Relaxed structures from a DFT study of SiF4 adsorbed on Si-terminated IrSi(011) (axes b < a < c) precovered with 10.2 F per nm²

They can include metastable forms and reference structures, such as a clean host or a free molecule. Learned potentials proposed many of the starting structures, and made any amorphous part.

A slab (F20Ir48Si49), relaxed in rev-vdW-DF2 with the first 48 atoms held:
117
Lattice="13.176 0 0 -5.5698 11.9409 0 0 0 27.5" pbc="T T F"
Si 6.923 2.416 6
Si -0.296 2.818 6
Si 2.237 5.401 6
Si 8.194 5.803 6
Si -2.449 8.386 6
Si 3.507 8.788 6
Si 6.04 11.371 6
Si -1.179 11.774 6
Ir 0.398 0.6 6.788
Ir 4.62 2.107 6.788
Ir 8.888 3.585 6.788
Ir -0.066 5.092 6.788
Ir 4.201 6.571 6.788
Ir 8.423 8.078 6.788
Ir -0.485 9.556 6.788
Ir 3.737 11.063 6.788
Ir 6.696 0.194 7.05
Ir 10.963 1.672 7.05
Ir 2.009 3.179 7.05
Ir 6.277 4.657 7.05
Ir -2.677 6.164 7.05
Ir 1.59 7.643 7.05
Ir 5.812 9.15 7.05
Ir -3.096 10.628 7.05
Si 2.703 0.961 7.837
Si 8.66 1.364 7.837
Si 11.193 3.947 7.837
Si 3.973 4.349 7.837
Si 6.506 6.932 7.837
Si -0.713 7.334 7.837
Si 1.82 9.917 7.837
Si 7.777 10.319 7.837
Si 12.434 0.724 8.916
Si 5.215 1.126 8.916
Si 7.747 3.709 8.916
Si 0.528 4.111 8.916
Si 3.061 6.694 8.916
Si 9.018 7.096 8.916
Si -1.625 9.68 8.916
Si 4.331 10.082 8.916
Ir 10.131 0.415 9.704
Ir 1.222 1.894 9.704
Ir 5.444 3.401 9.704
Ir 9.712 4.879 9.704
Ir 0.758 6.386 9.704
Ir 5.025 7.864 9.704
Ir -3.929 9.371 9.704
Ir 0.339 10.849 9.704
Ir 7.483 1.496 9.831
Ir 7.143 5.95 9.921
Ir -1.873 7.456 9.902
Ir 2.439 8.924 9.853
Ir 6.614 10.472 9.878
Ir -2.277 11.915 9.907
Ir 11.77 2.927 9.955
Ir 2.836 4.485 9.959
Si 4.87 5.607 10.638
Si 2.626 11.223 10.623
Si 3.633 2.257 10.728
Si 9.489 2.597 10.671
Si 7.27 8.314 10.728
Si 0.126 8.626 10.662
Si -4.573 11.604 10.705
Si -1.196 5.25 10.758
Si 8.593 4.913 11.821
Si 1.389 5.352 11.837
Si -0.182 2.099 11.922
Si -3.343 8.386 11.919
Si -0.85 11.118 11.914
Ir 10.753 0.835 12.263
Ir 6.283 4.442 12.335
Ir 6.813 0.235 12.448
Ir 5.436 8.497 12.419
Ir 2.028 2.995 12.45
Ir 7.932 7.035 12.523
Ir 1.549 7.674 12.49
Ir -3.129 10.62 12.487
Ir 3.696 5.985 12.632
Ir -2.559 6.153 12.579
Ir 3.373 10.312 12.647
Ir 4.218 1.337 12.725
Ir 8.479 2.703 12.725
Ir -0.99 8.803 12.665
Ir -0.487 4.39 12.763
Ir -5.418 11.916 12.843
Si 5.775 10.627 13.358
Si 1.03 9.955 13.487
Si 6.132 2.378 13.555
Si 5.869 6.406 13.648
Si 8.892 0.494 13.736
Si -0.35 6.657 13.652
Si 3.479 8.094 13.748
Si 9.925 4.201 13.947
Si 1.549 1.435 14.166
Si 2.974 4.316 14.165
F 11.197 3.397 14.589
Si -3.569 9.903 14.699
F 8.725 8.538 14.757
F 5.827 10.655 14.97
F 2.806 0.947 15.07
F 6.376 2.325 15.143
F 0.988 10.087 15.082
F 4.063 3.704 15.164
F 9.129 4.717 15.238
F 1.928 4.972 15.19
F 5.982 6.413 15.24
F -0.283 6.746 15.249
F 8.987 0.501 15.325
F 0.547 1.989 15.291
F 3.482 8.18 15.339
F -2.211 9.543 15.468
F -4.394 10.856 15.687
F -2.859 6.974 16.831
F -1.508 4.815 17.17
Si -2.014 6.136 17.863
F -0.787 6.983 18.358
F 10.253 5.761 19.091

A slab (F20Ir48Si49), relaxed in rev-vdW-DF2 with the first 48 atoms held:
117
Lattice="13.176 0 0 -5.5698 11.9409 0 0 0 27.5" pbc="T T F"
Si 6.923 2.416 6
Si -0.296 2.818 6
Si 2.237 5.401 6
Si 8.194 5.803 6
Si -2.449 8.386 6
Si 3.507 8.788 6
Si 6.04 11.371 6
Si -1.179 11.774 6
Ir 0.398 0.6 6.788
Ir 4.62 2.107 6.788
Ir 8.888 3.585 6.788
Ir -0.066 5.092 6.788
Ir 4.201 6.571 6.788
Ir 8.423 8.078 6.788
Ir -0.485 9.556 6.788
Ir 3.737 11.063 6.788
Ir 6.696 0.194 7.05
Ir 10.963 1.672 7.05
Ir 2.009 3.179 7.05
Ir 6.277 4.657 7.05
Ir -2.677 6.164 7.05
Ir 1.59 7.643 7.05
Ir 5.812 9.15 7.05
Ir -3.096 10.628 7.05
Si 2.703 0.961 7.837
Si 8.66 1.364 7.837
Si 11.193 3.947 7.837
Si 3.973 4.349 7.837
Si 6.506 6.932 7.837
Si -0.713 7.334 7.837
Si 1.82 9.917 7.837
Si 7.777 10.319 7.837
Si 12.434 0.724 8.916
Si 5.215 1.126 8.916
Si 7.747 3.709 8.916
Si 0.528 4.111 8.916
Si 3.061 6.694 8.916
Si 9.018 7.096 8.916
Si -1.625 9.68 8.916
Si 4.331 10.082 8.916
Ir 10.131 0.415 9.704
Ir 1.222 1.894 9.704
Ir 5.444 3.401 9.704
Ir 9.712 4.879 9.704
Ir 0.758 6.386 9.704
Ir 5.025 7.864 9.704
Ir -3.929 9.371 9.704
Ir 0.339 10.849 9.704
Ir 7.476 1.498 9.836
Ir 11.806 2.931 9.831
Ir 2.82 4.51 9.911
Ir 7.143 5.955 9.929
Ir -1.865 7.458 9.876
Ir 2.433 8.917 9.851
Ir 6.607 10.459 9.86
Ir -2.256 11.919 9.944
Si 3.429 2.324 10.615
Si 9.538 2.571 10.636
Si 2.653 11.224 10.626
Si -1.186 5.207 10.66
Si 4.869 5.607 10.656
Si 7.279 8.314 10.705
Si 0.118 8.63 10.682
Si -4.609 11.655 10.674
Si 8.582 4.912 11.863
Si 1.41 5.326 11.854
Si -3.304 8.394 11.893
Si -0.765 11.072 11.873
Ir 6.255 4.366 12.341
Ir 4.529 1.443 12.443
Ir 11.073 1.61 12.432
Ir 1.963 3.066 12.426
Ir -2.524 6.16 12.418
Ir 5.424 8.351 12.406
Ir 6.957 0.179 12.487
Ir 7.938 7.051 12.508
Ir 1.539 7.639 12.477
Ir -3.146 10.708 12.53
Ir 3.679 5.918 12.646
Ir 3.479 10.233 12.602
Ir 8.451 2.705 12.666
Ir -0.535 4.269 12.699
Ir -0.972 8.817 12.701
Ir 7.6 11.888 12.747
Si 5.833 10.454 13.369
Si 9.204 0.486 13.526
Si 10.401 3.733 13.517
Si 1.123 9.921 13.496
Si 0.101 2.093 13.619
Si 5.877 6.296 13.649
Si -0.367 6.539 13.563
Si 6.257 2.369 13.676
Si 3.463 8.036 13.752
Si 3.35 0.359 14.115
Si 2.99 4.178 14.181
F 8.133 8.691 14.521
Si -3.824 9.776 14.584
F 5.861 10.495 14.979
F 9.289 0.561 15.123
F 2.43 1.196 15.122
F 4.121 3.572 15.138
F 10.373 3.811 15.121
F 1.138 9.992 15.093
F -1.242 11.549 15.145
F -0.076 2.246 15.204
F 2.016 4.89 15.237
F 6.004 6.32 15.245
F -0.34 6.577 15.16
F -2.638 8.874 15.203
F 6.444 2.241 15.258
F 3.495 8.13 15.341
F 8.946 6.149 15.37
F -4.277 10.74 15.765
Si 8.982 6.124 16.957
F -2.706 5.978 17.431
F 8.119 4.912 17.459
F 8.381 7.479 17.48

A slab (F20Ir48Si49), relaxed in rev-vdW-DF2 with the first 48 atoms held:
117
Lattice="13.176 0 0 -5.5698 11.9409 0 0 0 27.5" pbc="T T F"
Si 6.923 2.416 6
Si -0.296 2.818 6
Si 2.237 5.401 6
Si 8.194 5.803 6
Si -2.449 8.386 6
Si 3.507 8.788 6
Si 6.04 11.371 6
Si -1.179 11.774 6
Ir 0.398 0.6 6.788
Ir 4.62 2.107 6.788
Ir 8.888 3.585 6.788
Ir -0.066 5.092 6.788
Ir 4.201 6.571 6.788
Ir 8.423 8.078 6.788
Ir -0.485 9.556 6.788
Ir 3.737 11.063 6.788
Ir 6.696 0.194 7.05
Ir 10.963 1.672 7.05
Ir 2.009 3.179 7.05
Ir 6.277 4.657 7.05
Ir -2.677 6.164 7.05
Ir 1.59 7.643 7.05
Ir 5.812 9.15 7.05
Ir -3.096 10.628 7.05
Si 2.703 0.961 7.837
Si 8.66 1.364 7.837
Si 11.193 3.947 7.837
Si 3.973 4.349 7.837
Si 6.506 6.932 7.837
Si -0.713 7.334 7.837
Si 1.82 9.917 7.837
Si 7.777 10.319 7.837
Si 12.434 0.724 8.916
Si 5.215 1.126 8.916
Si 7.747 3.709 8.916
Si 0.528 4.111 8.916
Si 3.061 6.694 8.916
Si 9.018 7.096 8.916
Si -1.625 9.68 8.916
Si 4.331 10.082 8.916
Ir 10.131 0.415 9.704
Ir 1.222 1.894 9.704
Ir 5.444 3.401 9.704
Ir 9.712 4.879 9.704
Ir 0.758 6.386 9.704
Ir 5.025 7.864 9.704
Ir -3.929 9.371 9.704
Ir 0.339 10.849 9.704
Ir 7.475 1.498 9.835
Ir 11.807 2.931 9.831
Ir 2.82 4.51 9.911
Ir 7.143 5.954 9.929
Ir -1.865 7.457 9.876
Ir 2.433 8.917 9.851
Ir 6.607 10.459 9.86
Ir -2.256 11.918 9.944
Si 3.43 2.324 10.615
Si 9.538 2.571 10.635
Si 2.653 11.224 10.626
Si -1.186 5.207 10.659
Si 4.869 5.607 10.656
Si 7.278 8.314 10.705
Si 0.118 8.63 10.681
Si -4.61 11.656 10.675
Si 8.581 4.91 11.863
Si 1.409 5.324 11.853
Si -3.305 8.392 11.892
Si -0.767 11.07 11.873
Ir 6.254 4.364 12.341
Ir 4.528 1.441 12.444
Ir 11.072 1.606 12.431
Ir 1.962 3.065 12.425
Ir -2.525 6.158 12.417
Ir 5.423 8.348 12.406
Ir 6.956 0.177 12.487
Ir 7.936 7.05 12.507
Ir 1.538 7.637 12.477
Ir -3.147 10.706 12.529
Ir 3.678 5.915 12.646
Ir 3.478 10.231 12.602
Ir 8.45 2.703 12.665
Ir -0.537 4.266 12.698
Ir -0.973 8.815 12.7
Ir 7.599 11.884 12.747
Si 5.831 10.451 13.369
Si 9.203 0.484 13.526
Si 10.4 3.729 13.516
Si 1.121 9.919 13.496
Si 0.1 2.09 13.618
Si 5.875 6.293 13.649
Si -0.369 6.537 13.563
Si 6.257 2.367 13.677
Si 3.462 8.033 13.752
Si 3.349 0.356 14.114
Si 2.988 4.175 14.182
F 8.134 8.686 14.522
Si -3.824 9.772 14.584
F 5.86 10.492 14.979
F 9.288 0.559 15.123
F 2.428 1.193 15.122
F 4.119 3.57 15.138
F 10.372 3.804 15.119
F 1.136 9.991 15.093
F -1.243 11.547 15.145
F -0.078 2.244 15.203
F 2.014 4.888 15.238
F 6.004 6.317 15.245
F -0.342 6.574 15.16
F -2.637 8.873 15.203
F 6.443 2.239 15.258
F 3.493 8.127 15.341
F 8.948 6.142 15.364
F -4.279 10.736 15.765
Si 8.955 6.069 16.951
F 8.091 4.839 17.4
F -2.74 5.916 17.447
F 8.339 7.405 17.503

A slab (F20Ir48Si49), relaxed in rev-vdW-DF2 with the first 48 atoms held:
117
Lattice="13.176 0 0 -5.5698 11.9409 0 0 0 27.5" pbc="T T F"
Si 6.923 2.416 6
Si -0.296 2.818 6
Si 2.237 5.401 6
Si 8.194 5.803 6
Si -2.449 8.386 6
Si 3.507 8.788 6
Si 6.04 11.371 6
Si -1.179 11.774 6
Ir 0.398 0.6 6.788
Ir 4.62 2.107 6.788
Ir 8.888 3.585 6.788
Ir -0.066 5.092 6.788
Ir 4.201 6.571 6.788
Ir 8.423 8.078 6.788
Ir -0.485 9.556 6.788
Ir 3.737 11.063 6.788
Ir 6.696 0.194 7.05
Ir 10.963 1.672 7.05
Ir 2.009 3.179 7.05
Ir 6.277 4.657 7.05
Ir -2.677 6.164 7.05
Ir 1.59 7.643 7.05
Ir 5.812 9.15 7.05
Ir -3.096 10.628 7.05
Si 2.703 0.961 7.837
Si 8.66 1.364 7.837
Si 11.193 3.947 7.837
Si 3.973 4.349 7.837
Si 6.506 6.932 7.837
Si -0.713 7.334 7.837
Si 1.82 9.917 7.837
Si 7.777 10.319 7.837
Si 12.434 0.724 8.916
Si 5.215 1.126 8.916
Si 7.747 3.709 8.916
Si 0.528 4.111 8.916
Si 3.061 6.694 8.916
Si 9.018 7.096 8.916
Si -1.625 9.68 8.916
Si 4.331 10.082 8.916
Ir 10.131 0.415 9.704
Ir 1.222 1.894 9.704
Ir 5.444 3.401 9.704
Ir 9.712 4.879 9.704
Ir 0.758 6.386 9.704
Ir 5.025 7.864 9.704
Ir -3.929 9.371 9.704
Ir 0.339 10.849 9.704
Ir 7.486 1.485 9.841
Ir 11.781 2.945 9.91
Ir 7.122 5.932 9.909
Ir -1.885 7.448 9.889
Ir 2.448 8.928 9.86
Ir -2.273 11.924 9.917
Ir 2.831 4.486 9.952
Ir 6.603 10.438 9.959
Si 9.463 2.623 10.612
Si 4.861 5.601 10.628
Si 0.138 8.625 10.622
Si 3.631 2.261 10.728
Si -1.199 5.24 10.74
Si 7.288 8.276 10.719
Si 2.615 11.233 10.688
Si -4.563 11.622 10.725
Si 8.525 4.883 11.794
Si 1.352 5.312 11.838
Si -0.025 2.088 11.864
Si -3.423 8.372 11.928
Si -0.866 11.154 11.939
Si 5.419 11.016 12.081
Ir 10.863 1.472 12.242
Ir 6.222 4.351 12.331
Ir 5.382 8.451 12.359
Ir 2.101 3.051 12.487
Ir -2.602 6.141 12.528
Ir 7.884 6.991 12.518
Ir 1.508 7.622 12.456
Ir -3.161 10.601 12.471
Ir 6.887 0.145 12.595
Ir 3.667 5.921 12.633
Ir -1.07 8.753 12.572
Ir 4.324 1.407 12.725
Ir 8.571 2.783 12.737
Ir -0.528 4.347 12.747
Ir 3.285 10.097 12.692
Ir -5.523 11.891 12.793
Si 0.84 9.811 13.514
Si 6.296 2.313 13.62
Si 5.836 6.332 13.611
Si -0.413 6.627 13.599
Si 3.448 7.976 13.791
Si 9.927 4.332 14.002
Si 1.45 1.43 14.102
Si 3.003 4.294 14.251
Si 2.995 11.768 14.269
F 9.843 0.825 14.528
Si -3.728 9.952 14.676
F 11.146 3.547 14.756
F 8.851 8.445 14.782
F 2.614 0.847 15.064
F 0.714 9.819 15.109
F 0.436 2.047 15.191
F 6.499 2.303 15.216
F 4.108 3.694 15.236
F 9.036 4.846 15.234
F 5.955 6.391 15.204
F -0.324 6.727 15.195
F 1.958 4.958 15.265
F 3.47 7.996 15.386
F -4.924 10.78 15.387
F -2.501 9.965 15.69
F 2.576 11.524 15.778
F -2.724 7.079 16.888
F -1.396 4.935 17.375
Si -1.8 6.35 17.936
F -0.511 7.21 18.204
F -2.594 6.166 19.282

A slab (F20Ir48Si49), relaxed in rev-vdW-DF2 with the first 48 atoms held:
117
Lattice="13.176 0 0 -5.5698 11.9409 0 0 0 27.5" pbc="T T F"
Si 6.924 2.416 6
Si -0.296 2.818 6
Si 2.237 5.401 6
Si 8.194 5.803 6
Si -2.449 8.386 6
Si 3.507 8.788 6
Si 6.04 11.371 6
Si -1.179 11.774 6
Ir 0.398 0.6 6.788
Ir 4.62 2.107 6.788
Ir 8.888 3.585 6.788
Ir -0.066 5.092 6.788
Ir 4.201 6.57 6.788
Ir 8.423 8.078 6.788
Ir -0.485 9.556 6.788
Ir 3.737 11.063 6.788
Ir 6.696 0.194 7.05
Ir 10.963 1.672 7.05
Ir 2.009 3.179 7.05
Ir 6.277 4.657 7.05
Ir -2.677 6.164 7.05
Ir 1.59 7.643 7.05
Ir 5.812 9.15 7.05
Ir -3.096 10.628 7.05
Si 2.703 0.962 7.837
Si 8.66 1.364 7.837
Si 11.193 3.947 7.837
Si 3.973 4.349 7.837
Si 6.506 6.932 7.837
Si -0.713 7.334 7.837
Si 1.82 9.917 7.837
Si 7.776 10.319 7.837
Si 12.434 0.724 8.916
Si 5.214 1.126 8.916
Si 7.748 3.709 8.916
Si 0.528 4.111 8.916
Si 3.061 6.694 8.916
Si 9.018 7.096 8.916
Si -1.625 9.68 8.916
Si 4.331 10.082 8.916
Ir 10.131 0.415 9.704
Ir 1.222 1.894 9.704
Ir 5.444 3.401 9.704
Ir 9.712 4.879 9.704
Ir 0.758 6.386 9.704
Ir 5.025 7.864 9.704
Ir -3.929 9.371 9.704
Ir 0.339 10.849 9.704
Ir 7.508 1.502 9.896
Ir 11.773 2.934 9.914
Ir 7.127 5.947 9.904
Ir -1.868 7.44 9.873
Ir 2.389 8.902 9.935
Ir -2.239 11.919 9.91
Ir 2.846 4.514 10.02
Ir 6.654 10.484 10.009
Si 3.525 2.276 10.722
Si 9.473 2.66 10.741
Si -1.178 5.229 10.709
Si 4.88 5.632 10.706
Si 7.335 8.244 10.706
Si 2.596 11.22 10.663
Si -4.475 11.591 10.714
Si 0.048 8.652 10.793
Si -0.109 1.968 11.844
Si 3.702 7.935 11.835
Si -3.107 8.463 11.837
Si 6.173 2.47 11.867
Si 8.532 5.081 11.887
Si 1.332 5.259 11.862
Si -0.811 11.081 11.921
Si 5.16 11.233 11.851
Ir 6.774 0.202 12.38
Ir 1.913 2.912 12.447
Ir -2.63 6.167 12.369
Ir 5.741 8.867 12.437
Ir 10.756 1.632 12.506
Ir 6.186 4.864 12.566
Ir 3.537 5.732 12.585
Ir 1.357 7.625 12.558
Ir -3.175 10.907 12.617
Ir 7.344 11.687 12.577
Ir 4.212 1.417 12.734
Ir 8.054 7.413 12.701
Ir 3.182 10.2 12.689
Ir 8.429 2.946 12.777
Ir -0.667 4.211 12.755
Ir -1.033 8.979 12.816
Si 5.881 6.854 13.94
Si 9.489 0.164 14.023
Si 1.994 0.951 13.971
Si 4.944 3.364 14.031
Si 10.399 3.737 14.011
Si 0.106 6.144 14.027
Si 8.756 9.35 14.015
Si 1.731 9.147 14.327
F 0.41 0.692 14.523
F 9.956 5.265 14.55
F 4.303 6.67 14.527
F 8.281 0.87 14.859
F 3.701 3.991 14.864
F -1.024 6.958 14.868
F 7.52 9.935 14.885
F 0.506 9.931 15.024
F 5.907 2.822 15.199
F 1.083 5.632 15.204
F -3.431 8.789 15.155
F 4.888 11.587 15.193
F 2.69 1.022 15.418
F 6.601 6.919 15.374
F 10.64 3.083 15.461
F 2.595 8.675 15.581
F 0.42 3.006 16.004
Si 0.27 3.642 17.443
F -0.766 4.824 17.38
F 1.667 4.17 17.93
F -0.25 2.537 18.433

A slab (F16Ir48Si48), relaxed in rev-vdW-DF2 with the first 48 atoms held:
112
Lattice="13.176 0 0 -5.5698 11.9409 0 0 0 27.5" pbc="T T F"
Si 6.923 2.416 6
Si -0.296 2.818 6
Si 2.237 5.401 6
Si 8.194 5.803 6
Si -2.449 8.386 6
Si 3.507 8.788 6
Si 6.04 11.371 6
Si -1.179 11.774 6
Ir 0.398 0.6 6.788
Ir 4.62 2.107 6.788
Ir 8.888 3.585 6.788
Ir -0.066 5.092 6.788
Ir 4.201 6.571 6.788
Ir 8.423 8.078 6.788
Ir -0.485 9.556 6.788
Ir 3.737 11.063 6.788
Ir 6.696 0.194 7.05
Ir 10.963 1.672 7.05
Ir 2.009 3.179 7.05
Ir 6.277 4.657 7.05
Ir -2.677 6.164 7.05
Ir 1.59 7.643 7.05
Ir 5.812 9.15 7.05
Ir -3.096 10.628 7.05
Si 2.703 0.961 7.837
Si 8.66 1.364 7.837
Si 11.193 3.947 7.837
Si 3.973 4.349 7.837
Si 6.506 6.932 7.837
Si -0.713 7.334 7.837
Si 1.82 9.917 7.837
Si 7.777 10.319 7.837
Si 12.434 0.724 8.916
Si 5.215 1.126 8.916
Si 7.747 3.709 8.916
Si 0.528 4.111 8.916
Si 3.061 6.694 8.916
Si 9.018 7.096 8.916
Si -1.625 9.68 8.916
Si 4.331 10.082 8.916
Ir 10.131 0.415 9.704
Ir 1.222 1.894 9.704
Ir 5.444 3.401 9.704
Ir 9.712 4.879 9.704
Ir 0.758 6.386 9.704
Ir 5.025 7.864 9.704
Ir -3.929 9.371 9.704
Ir 0.339 10.849 9.704
Ir 7.484 1.497 9.832
Ir 7.144 5.952 9.925
Ir -1.873 7.456 9.899
Ir 2.438 8.923 9.854
Ir 6.614 10.473 9.879
Ir -2.277 11.914 9.908
Ir 11.769 2.926 9.954
Ir 2.835 4.484 9.959
Si 4.869 5.607 10.638
Si 2.627 11.222 10.623
Si 3.632 2.257 10.728
Si 9.487 2.597 10.676
Si 7.27 8.316 10.726
Si 0.124 8.626 10.667
Si -4.57 11.602 10.706
Si -1.193 5.249 10.75
Si 8.591 4.919 11.821
Si 1.389 5.348 11.838
Si -0.186 2.097 11.925
Si -3.336 8.386 11.907
Si -0.85 11.117 11.914
Ir 10.753 0.837 12.264
Ir 6.284 4.441 12.335
Ir 6.815 0.237 12.448
Ir 2.026 2.99 12.45
Ir 5.43 8.498 12.415
Ir 7.933 7.043 12.524
Ir 1.545 7.669 12.495
Ir -3.129 10.616 12.493
Ir 3.694 5.983 12.631
Ir -2.558 6.156 12.565
Ir 3.371 10.313 12.649
Ir 4.219 1.337 12.724
Ir 8.485 2.711 12.735
Ir -0.986 8.804 12.673
Ir -0.491 4.388 12.755
Ir -5.419 11.913 12.841
Si 5.775 10.626 13.356
Si 1.032 9.956 13.49
Si 6.134 2.378 13.555
Si 5.866 6.406 13.644
Si 8.893 0.495 13.737
Si -0.357 6.652 13.658
Si 3.477 8.092 13.748
Si 9.927 4.222 13.954
Si 1.554 1.424 14.165
Si 2.975 4.31 14.162
F 11.191 3.433 14.629
F 8.596 8.545 14.705
Si -3.601 9.852 14.68
F 5.834 10.653 14.969
F 2.812 0.941 15.067
F 6.379 2.324 15.142
F 0.986 10.093 15.085
F 4.066 3.7 15.16
F 9.123 4.772 15.227
F 1.93 4.967 15.188
F 5.98 6.417 15.236
F 8.987 0.499 15.326
F 0.552 1.974 15.291
F -0.311 6.715 15.253
F 3.482 8.179 15.339
F -2.273 9.336 15.418
F -4.336 10.817 15.722
